DFT results

Ca2ZnMnO5 [Cmc21] by r²SCAN+U => elastic constant C11 257 GPa, elastic constant C12 45.8 GPa, elastic constant C13 53.2 GPa, elastic constant C22 180 GPa, elastic constant C23 81.0 GPa, elastic constant C33 132 GPa
Ca5Al [C2/m] by DFT (r2SCAN) => elastic constant C46 -3.5 GPa
LaPdZn [P-62m] by DFT (r2SCAN) => elastic constant C11 102 GPa, elastic constant C12 56.7 GPa, elastic constant C13 69.1 GPa, elastic constant C33 118 GPa, elastic constant C44 32.8 GPa
(O2)SnF5 [C2] by r²SCAN+rVV10 => elastic constant C46 -0.2 GPa